First-principles data

Calculations on Mo((CH3)3CN)2(N(CH3)2)2 adsorbed on Mo(110) precovered with 5.7 CH3 per nm² (1.75 nm² cell) with rev-vdW-DF2 yield a r(C–C) within the adsorbate of 1.54 Å, a longest molybdenum-nitrogen bond length in the adsorbate of 1.98 Å and a longest carbon-nitrogen bond length in the adsorbate of 1.45 Å.
With LAK on r2SCAN geometries, we obtain for a Zn atom (bonded to 4 O; 2.77 Å from the defect) at interstitial H (charge +1; as a hydroxyl; nearest metals Ga at 2.4 Å, Zn at 2.5 Å, Zn at 2.6 Å, Zn at 2.8 Å and Ga at 2.9 Å) in amorphous gallium zinc oxide with an atomic Ga:Zn ratio of 1:2 (remark: such values missed their lab check; a learned potential made the glass; includes a lasting rearrangement of the glass) a ⁶⁷Zn quadrupolar coupling constant C_Q of 28.3 MHz.
Calculations on the CH$_3$CH(CH$_3$)OH* → CH$_3$C(CH$_3$)OH* + H* step on an Ru(0001) slab with 3.1 Me-amd per nm² already adsorbed (1.59 nm² cell, Me-amd: N,N'-dimethylacetamidinate) with RPBE//rev-vdW-DF2 (remark: the barrier may be too high, as the path starts above the reactants' lowest state) yield an energy of the activated complex relative to the reactant in the gas phase of 3.67 eV.
Calculations on a Zn atom (bonded to 3 O; 2.48 Å from the defect) at interstitial H (charge +1; as a hydroxyl; nearest metals Zn at 2.5 Å, Zn at 2.6 Å, Ga at 3.3 Å, Zn at 3.4 Å and In at 3.4 Å) in InGaZnO$_4$ in a low-density amorphous state at 5.24 g/cm³ with HSE06 on r2SCAN geometries (remark: such values missed their lab check; a learned potential made the glass; includes a lasting rearrangement of the glass) yield a ⁶⁷Zn quadrupolar coupling constant C_Q of 55.7 MHz.
With r2SCAN on HSE06 geometries, we obtain for C on O's site next to La on Hf's site in HfO2 (Pca21) (charge 0, spin 1/2, on the O site with 4 Hf at a mean 2.18 Å, about C1 symmetry, nucleus: La with 7 O at 2.28 to 2.77 Å and 1 C at 2.58 Å, part of the defect, 2.58 Å from the atom with the most spin) (remark: the electron may be partly the host's own; the isotropic part lacks core polarization) an isotropic part of the ¹³⁹La hyperfine tensor of -20.2 MHz and an anisotropic ¹³⁹La hyperfine coupling constant b (A∥ = a + 2b) of 7.90 MHz.
Calculations on substitutional Ge on the Ta site in hexagonal Ta$_2$AlC (tantalum aluminum carbide) (P6$_3$/mmc, hexagonal) with PBEsol on r2SCAN geometries (remark: not checked against measurements) yield a defect formation energy of dissolved Ge, chemical potentials fixed by bulk Ge and bulk Ta of 4.07 eV.
Calculations on the aqueous cleavage of the Si-O bond of Si(CH=CH2)(CH3)2-OSiH3 (a cluster model of a silylated oxide or low-k film) by F⁻ (3 further explicit waters, etchant at 1 mol/L, associative path) with ωB97M-V/C-PCM//B3LYP-D4 (remark: this method missed its lab check) yield a ΔG‡(25 °C, largest rise from reactants or any earlier minimum) of 83.6 kJ mol⁻¹ and a log10 of the reaction rate per bond in 1/s from the Eyring equation at 25 °C with 1 M etchant of -1.9.
With TASK, we obtain for a missing Si atom near the interface of SiO$_2$ on the polar faces of 4H-SiC (0.7 Å into the 4H-SiC from interface 1, the Si face, (0001), of 4H-SiC against SiO2) (remark: one site in one model; a metastable level in HSE06; includes a wider rearrangement of the stack; its rebonding leaves an atom further out short of a bond; a broken-symmetry spin state; the same calculation in HSE06 missed its lab check) a thermodynamic transition level ε(-1/-2) relative to the 4H-SiC valence band maximum of 1.66 eV.
Calculations on Al on Zn's site next to interstitial H in ZnTe (F-43m) (in its lowest form at each charge) with r2SCAN (remark: not checked against measurements) yield a defect relaxation volume for q = 0 of 4.9 Å^3, a dE_f/dε for biaxial strain in the (001) plane, tension positive, q = 0 of -14 meV/%, a dE_f/dε for uniaxial stress ∥ [110] (ε > 0 in tension, q = 0, min. over orientations) of -13 meV/% and a highest slope of formation energy vs. tensile strain among defect orientations, uniaxial stress along [110], charge 0 of 0 meV/%.
With r2SCAN molecular dynamics, we obtain for the recoil ejection of O from the surface of O/Al(110) at a coverage of 17.8 atoms/nm² (kick along the outward normal to the O atom, which has 2 O-Al bonds to the surface and is outermost, 0.90 nm² cell at 0 K) (remark: this method missed its lab check on differences between elements' cohesive energies; from the kinematics of one elastic head-on hit from behind, so not a sputtering threshold) a kinematic minimum of the He ion energy for producing the threshold recoil of 16.4 eV, a kinematic minimum of the Ne ion energy for producing the threshold recoil of 10.6 eV, a kinematic minimum of the Ar ion energy for producing the threshold recoil of 12.8 eV, a kinematic minimum of the Kr ion energy for producing the threshold recoil of 19.5 eV, a kinematic minimum of the Xe ion energy for producing the threshold recoil of 27.1 eV and a lowest primary electron energy able to impart the threshold recoil of 71.5 keV.
With BEEF-vdW on rev-vdW-DF2 geometries, we obtain for an ordered monolayer of the alcohol C12H26O (R-OH → RO* + ½ H2, R = dodecyl) on bare Rh(111) surface (4.02 molecules per nm², 1 per cell) (remark: not checked against measurements) an average reaction energy per adsorbate (uncoated surface and gas as reference, negative = favourable) of -0.71 eV and a bare-surface work function Φ$_0$ of 5.36 eV.
With rev-vdW-DF2, we obtain for the reaction CH3CH2CH3* → CH3CH2CH2* + H* on Al-terminated NiAl(100) a transition-state C–H bond length for the bond being broken of 1.48 Å, a magnitude of the imaginary frequency at the transition state in the rigid-slab approximation of 1282 cm^-1, a q$_{Bader}$(ads) at the TS of -0.75 e and a ΔE$_{ZPE}$‡ for the forward reaction of -0.17 eV.
With RPBE//r2SCAN+rVV10, we obtain for the reaction Zr(NMe2)2* + F* + Ga(NMe2)3(g) → Zr(NMe2)3* + GaF(NMe2)2(g) at a top Zr atom (originally bonded to 6 F; already out on the surface, 6.4 Å from its lattice site) on fluorinated monoclinic ZrO2(-111), with 18.0 F per nm² (in a rebuilt form of the surface, 1.33 nm² cell) (remark: not checked against measurements; includes a rearrangement of the surface; the last uptake includes an O atom's return to its site; the surface has many rebuilt forms, and lower ones may exist; the surface is metastable, as it has a lower form) an energy of reaction for ligand uptake of 0.08 eV.
With HSE06+D3(BJ), we obtain for a V_S–Cl complex near the a-Al$_2$O$_3$/1L-MoS$_2$ interface (1.5 Å into the monolayer MoS2 from interface 1) (remark: one site in one model; this method missed its lab check) a thermodynamic charge transition level ε(+1/0) relative to the valence band maximum of monolayer MoS$_2$ of 1.53 eV and a thermodynamic charge transition level ε(0/-1) relative to the valence band maximum of monolayer MoS$_2$ of 2.07 eV.
With r2SCAN, we obtain for an interstitial H atom complexed with an O vacancy in alpha-quartz SiO$_2$ (net spin 0 μB at charge +3 and 1 μB at charge +2) (remark: one charge is never the lowest (negative U); the pair isn't bound at some charges; an unsure charge correction; such energies were too low in their lab check) an optical ionization energy (vertical) for electron detrapping from charge +2 of 6.32 eV and a vertical emission energy for radiative capture of a hole by the defect in charge state +2 of 0.29 eV.
With r2SCAN+rVV10, we obtain for the band of the antisymmetric deformation of CH3 bonded to N (mixed with the antisymmetric deformation of CH3 bonded to C; scissor of CH2 bonded to C and N; 7 modes per cell) at the reacting site after the step Hf(NEtMe)4 → Hf(NEtMe)3* + NEtMe* on bare buckled-dimer Ge(100)-p(2×2) surface (1.3 nm² cell) (remark: the product may have lower forms) a harmonic band position averaged over modes with intensities as weights of 1472 cm^-1 and a harmonic freq. (deuterated, H → D) of 1058 cm^-1.
Calculations on a freestanding [100]-oriented nanowire, 0.48 nm in diameter, of cubic Ni (Fm-3m, cubic) (6 atoms per repeat, 300 K, current along the wire) with RPBE on rescaled PBEsol geometries (remark: not checked against measurements) yield a G$_{ball}$ (ΔE$_F$ = -0.2 eV) of 3.32 G₀, a G$_{ball}$ (ΔE$_F$ = -0.1 eV) of 3.00 G₀, a G$_{ball}$ (ΔE$_F$ = +0.1 eV) of 3.35 G₀ and a G$_{ball}$ (ΔE$_F$ = +0.2 eV) of 3.94 G₀.
Calculations on a shorted capacitor of polar (Pca21) Hf0.5Zr0.5O2 (001) between W(110) electrodes (8 cation planes thick, ordered alloy, bcc W strained to fit the film, abrupt single-domain model, polarization counted from cubic fluorite, polarized from bottom to top, with one added H atom between cation planes 1 and 2 from the bottom, one per 79 Å², neutral cell) with RPBE on r2SCAN+rVV10 geometries (remark: not checked against measurements) yield a raw formation energy of an added H atom with respect to H$_2$ at 0 K of 1.23 eV.
Calculations on the *Al(CH3CH(CH2)CH3)2 + *RuCl4 → *Al(CH3CH(CH2)CH3)2Cl + *RuCl3 step over the Al–Ru-terminated RuAl (110) facet with harmonic transition-state theory on optB88-vdW//rev-vdW-DF2 (remark: the same calculation in rev-vdW-DF2 missed its lab check on barriers) yield a log10 k$_{fwd}$ (s⁻¹ per site, unit coverages) at 200 °C of 3.7, a log10 k$_{fwd}$ (s⁻¹ per site, unit coverages) at 300 °C of 5.2, a log10 k$_{fwd}$ (s⁻¹ per site, unit coverages) at 400 °C of 6.3 and a log10 of the backward rate constant in site⁻¹ s⁻¹ at 300 °C and unit coverages of 6.6.
Calculations on a free-standing 1.23 nm diameter [001] nanowire of TiSi2 (Cmcm) (30 atoms per repeat, as Ti10Si20) with r2SCAN yield a g(E$_F$), electronic density of states per atom at the Fermi level of 0.364 states/(eV atom).
With ωB97M-V/SMD//B3LYP-D4, we obtain for the aqueous reaction HF + SiF3(PH2) → SiF4 + PH3 (undissociated molecules at 1 mol/L in pure water, no explicit solvent) (remark: checked against only a few measurements; the continuum hydrates HF too weakly) a ΔG$_{rxn}$ at 25 °C of -102.2 kJ mol⁻¹ and an electronic reaction energy ΔE of -96.7 kJ mol⁻¹.
Calculations on a lattice vacancy complexed with a Bi substitutional in Si (charge +1, spin 1, about Cs symmetry, nucleus: Si with 3 Si at 2.34 to 2.35 Å, with the most spin, mean of 2 alike) with r2SCAN on HSE06 geometries (remark: the ground state is unsure; the isotropic part lacks core polarization) yield an isotropic hyperfine interaction with the ²⁹Si nucleus of -133 MHz and a silicon-29 dipolar hyperfine coupling constant (A∥ − A$_{iso}$)/2 of -23.2 MHz.
Calculations on h-BN (monolayer, freestanding) with Sb_B and an adjacent H adatom with HSE06 (remark: depends on the cell's size; not checked against measurements) yield an association energy for neutral pair from neutral constituents (positive if bound) of 1.82 eV.
Calculations on rock salt Al0.67Sc0.33N with C on 4.17% of the anion sites and O on 4.17% of the anion sites (stress-free, one quasi-random Al32Sc16C2N44O2 cell) with r2SCAN+rVV10 yield an effective coordination number (ECN) of C of 5.8, a mean bond length around C of 2.094 Å, an effective coordination number (ECN) of O of 4.7 and a mean bond length around O of 2.083 Å.